Computed values

Task: estimate the r2SCAN result for Fe1 N1 Ni2 Zn1 (P4/mmm).
Answer: average volume per atom 10.7 Å³ per atom